Simulation summary

| formula | space group | system | theory | remark | result |
|---|---|---|---|---|---|
| K3NaN4Cl2 | Cm | - | optB88-vdW | - | density of states within about 0.2 eV of the Fermi level 0.544 states/eV per atom |
| ZrNb3Al2C2 | P3m1 | - | HISS | - | density of states within about 0.2 eV of the Fermi level 0.312 states/eV per atom |
| Pd2Ga3 | P-3m1 | - | HSE06 | - | density of states within about 0.2 eV of the Fermi level 0.238 states/eV per atom |
| TiAu2 | I4/mmm | +2.4% biaxial strain in the (100) plane, other dimensions held | AM05 | - | density of states within about 0.2 eV of the Fermi level 0.715 states/eV per atom; mean Fermi velocity 2.047 10⁵ m/s; spin polarisation near the Fermi level 28.22 %; largest spin moment on one atom 0.286 μB |
| NiAlGa | Amm2 | cell parameters taken from NiZnGa | HSE12s | doubtful: the k-mesh, or the interpolation on it, may be too coarse | density of states within about 0.2 eV of the Fermi level 0.322 states/eV per atom |
| Ta2NbRu | Fm-3m | - | HSE06 | - | density of states within about 0.2 eV of the Fermi level 0.550 states/eV per atom; mean Fermi velocity 5.275 10⁵ m/s |
| Ga2Al2BSb5 | R3m | - | MS2 | - | density of states within about 0.2 eV of the Fermi level 0.031 states/eV per atom |
| AlNb2W3 | P4/mmm | - | TPSS | - | density of states within about 0.2 eV of the Fermi level 0.711 states/eV per atom |